Calculated properties

| Compound | Space group | Case | Theory | Remark | Result |
|---|---|---|---|---|---|
| Pt5Al | Cmmm | (010) surface, 5.8 Å film | HSE06 hybrid DFT | - | calculated energy gap 0.00 eV |
| B1 Ca1 Pd1 Pt3 | P6/mmm | neutral platinum-on-palladium antisite defect, 36-atom simulation cell | r2SCAN meta-GGA | - | mean outward displacement of first-shell atoms from the defect site -0.015 Å; maximum change in position of a host atom 0.064 Å |
| Mo7 Nb4 Pb1 Ti4 | Imma | two widely spaced dopants | MACE-MPA-0 (machine-learned potential) | - | binding energy E_b of the defect pair (negative for attraction) 0.770 eV |
| Sn2PtS2Se4 | P3m1 | - | HSE06 hybrid DFT | - | calculated largest gap near E_F 0.761 eV; calculated HOMO-LUMO gap 0.761 eV |
| Hf5ZrZn2O2 | Amm2 | - | AM05 | doubtful: it includes the strain energy of another functional's geometry | E_mix (ref. Zr3ZnO and Hf3ZnO, both Cmcm) 0.327 meV atom⁻¹ |
| tetragonal Ru2Ge3 | - | silver on the ruthenium site (site 1 of 3), 1/16 substitution | vdW-DF | - | calculated HOMO-LUMO gap 0.000 eV |
| LaSc5Zn4 | P4/mmm | - | r2SCAN+SOC | doubtful: it includes the strain energy of another functional's geometry | formation energy per atom -0.32 eV per atom |
| (11-20)-oriented Co1 In1 Ni2 Sb1 surface | P-6m2 | t_film = 4.1 Å | optB88-vdW | - | density of states within about 0.2 eV of the Fermi energy 1.211 states/eV per atom |